First-principles data

Formula  Symmetry  System  Functional  Remark  Result
hexagonal MnSb(11-20)  -  6.1 Å thin film  PBE  -  surface energy 0.97 J/m2
CsRb3WSeO6  P3  -  PET-OMat-S+D3(BJ) (machine-learned potential)  -  bulk modulus 21 GPa
TaPbSe2(11-20)  P-6m2  8.5 Å thin film  PBE  doubtful: it includes the strain energy of another functional's geometry  surface energy 0.87 J/m2
HfTi4N5  R-3m  point defect Ti_Hf (q = 0), 40-atom simulation cell, with respect to the elemental phases  r2SCAN  doubtful  formation energy -0.33 eV
Sn2SiGe3  P3m1  point defect Va_Sn (q = 0) (site 1 of 4), periodic cell with 36 atoms  HSE06  doubtful  net spin moment of the cell 0.014 μB
CoPdPtNi  Pm  -  PBEsol  -  magnetic moment 0.82 μB/atom
Fe3CoB2  Fmm2  (110) surface, 3.6 Å film  r2SCAN  doubtful: it includes the strain energy of another functional's geometry  surface energy 2.62 J/m2
CdCl2  -  point defect S_Cl in a sheet, site fraction 1/24  LDA  -  electron affinity 7.16 eV
rutile WO2  P42/mnm  (001) surface, 8.0 Å film  PBEsol  -  mean distance to the nearest neighbour 1.961 Å; distance between the film's outermost nuclei 6.711 Å; shortest distance between two atoms 1.921 Å
Y2CH2(11-20)  P-3m1  3.6 Å thin film  PBEsol  -  theoretical band gap 0.82 eV
Mo2ZrTiO8  C222  -  PET-OMat-S (machine-learned potential)  -  bulk modulus 166 GPa
ilmenite-type ZnGeO3  R-3  (11-20) surface, 7.6 Å film  PBE  -  surface energy 1.02 J/m2